Calculated properties

Ga-substituted polar orthorhombic Hf₀.₅Zr₀.₅O₂ with Ga on 6.25% of cation sites and 1.56% of the O sites vacant to compensate it, (001) film at 0% biaxial strain, one quasi-random Hf15Zr15Ga2O63 cell, uniform polarization reversal with oxygen crossing the cation planes, through Pbcm by GGA-PBEsol (remark: the same calculation in r2SCAN+rVV10 missed its lab check; real films switch at far lower fields) → Ec,int from the path's maximum slope, forward direction 16.6 MV/cm, intrinsic coercive field from the maximum slope of the switching path, backward 14.7 MV/cm